First-principles data

orthorhombic Ag1 As1 S4 Sn1 (Imma) | r2SCAN | density: 4.600 g/cm³ | mean distance to the nearest neighbour: 2.516 Å | lattice constant a: 7.585 Å | lattice constant b: 7.678 Å | lattice constant c: 10.66 Å | mean distance from the As site to its 6 nearest neighbours: 2.602 Å
monoclinic Ga4 Hf1 Mo2 Ti5 (C2/m) | r2SCAN | density: 7.652 g/cm³ | mean distance to the nearest neighbour: 2.716 Å | lattice constant a: 8.667 Å | lattice constant b: 6.827 Å | lattice constant c: 6.866 Å | β of the conventional cell: 108.3 °
Fr3HBrCl (C2/m) | r2SCAN | density: 4.911 g/cm³ | mean distance to the nearest neighbour: 3.465 Å | lattice constant a: 26.14 Å | lattice constant b: 4.984 Å | lattice constant c: 8.639 Å | β of the conventional cell: 109.3 °
LaY5Sc2O12 (P1) | HSE06 | density: 4.994 g/cm³ | mean distance to the nearest neighbour: 2.157 Å | lattice constant a: 6.584 Å | lattice constant b: 6.589 Å | lattice constant c: 6.647 Å | mean distance from Y to its 6 nearest neighbours: 2.286 Å
tetragonal Pd2 W1 (I4/mmm) | r2SCAN | density: 14.57 g/cm³ | mean distance to the nearest neighbour: 2.712 Å | lattice constant a: 3.300 Å | lattice constant c: 8.300 Å | mean distance from the W site to its 10 nearest neighbours: 2.724 Å
cubic ordered MgTe$_{0.75}$S$_{0.25}$ (P-43m) | r2SCAN | density: 3.479 g/cm³ | mean distance to the nearest neighbour: 2.612 Å | lattice constant a: 6.252 Å | mean distance from Te to its 4 nearest neighbours: 2.779 Å | mean distance from S to its 4 nearest neighbours: 2.511 Å
tetragonal Al1 K1 O4 Sn1 (I-4) | r2SCAN | density: 3.343 g/cm³ | mean distance to the nearest neighbour: 1.929 Å | lattice constant a: 5.621 Å | lattice constant c: 7.821 Å | mean distance from the Sn site to its 4 nearest neighbours: 1.940 Å
tetragonal Sc2 Zn1 Zr1 (P4/mmm) | r2SCAN | density: 4.824 g/cm³ | mean distance to the nearest neighbour: 2.981 Å | lattice constant a: 3.237 Å | lattice constant c: 8.096 Å | mean distance from the Zn site to its 12 nearest neighbours: 3.013 Å
monoclinic Cd1 Pb1 S2 Sn4 Te4 (Cm) | PBEsol | density: 6.730 g/cm³ | mean distance to the nearest neighbour: 2.942 Å | lattice constant a: 22.13 Å | lattice constant b: 4.309 Å | lattice constant c: 7.519 Å | β of the conventional cell: 109.6 °
hexagonal Co1 Pd5 (P-62m) | r2SCAN | density: 11.28 g/cm³ | mean distance to the nearest neighbour: 2.699 Å | lattice constant a: 4.728 Å | lattice constant c: 4.492 Å | mean distance from the Co site to its 12 nearest neighbours: 2.727 Å
orthorhombic S1 Se1 Te2 Ti2 (Imm2) | PBEsol | density: 5.311 g/cm³ | mean distance to the nearest neighbour: 2.520 Å | lattice constant a: 3.431 Å | lattice constant b: 11.76 Å | lattice constant c: 7.160 Å | mean distance from the Ti site to its 4 nearest neighbours: 2.506 Å
LaIr (Cmcm) | r2SCAN | density: 11.46 g/cm³ | mean distance to the nearest neighbour: 2.895 Å | lattice constant a: 4.056 Å | lattice constant b: 11.31 Å | lattice constant c: 4.182 Å | mean distance from the Ir site to its 9 nearest neighbours: 3.019 Å
Zr2As2S (I4/mmm) | r2SCAN | density: 3.714 g/cm³ | mean distance to the nearest neighbour: 2.493 Å | lattice constant a: 5.138 Å | lattice constant c: 12.34 Å | mean distance from the As site to its 4 nearest neighbours: 2.664 Å
ZrNb2Al2 (P4/mbm) | r2SCAN | density: 6.073 g/cm³ | mean distance to the nearest neighbour: 2.661 Å | lattice constant a: 7.236 Å | lattice constant c: 3.457 Å | mean distance from the Nb site to its 6 nearest neighbours: 2.756 Å
orthorhombic Al1 Ga1 Se1 Te2 (Cmc2$_{1}$) | r2SCAN+D3(BJ) | density: 5.324 g/cm³ | mean distance to the nearest neighbour: 2.509 Å | lattice constant a: 3.988 Å | lattice constant b: 20.87 Å | lattice constant c: 6.459 Å | mean distance from Se to its 3 nearest neighbours: 2.494 Å
cubic Cs$_{2}$NaAlF$_{6}$ (Fm-3m), +1% biaxial strain in the (001) plane | HSE06 | density: 4.353 g/cm³ | mean distance to the nearest neighbour: 2.146 Å | shortest distance from Al to its first shell of neighbours: 1.837 Å | longest distance from Al to its first shell of neighbours: 1.839 Å | strain normal to the (001) plane: -1.364 %